r²SCAN shifted to the HSE06 gap run on monoclinic NaCuP2O7 (Cc) finished: 589 nm refractive index for polarization 41° off the c-axis = 2.27, refractive index at 589 nm in a direction 15° from the a axis = 2.40, nb(589 nm) = 2.47